Calculated properties

fluorinated cubic In₂O₃(111) (bixbyite structure, θ_F = 10.1 nm⁻²), surface In atom (bonded to 4 F and 2 O; 1.3 Å below the surface's top heavy atom); r2SCAN+rVV10 (remark: one of several forms of this termination); shortest In-F bond distance: 2.07 Å; longest In-F bond distance: 2.35 Å; shortest In-O bond distance: 2.10 Å; longest In-O bond distance: 2.13 Å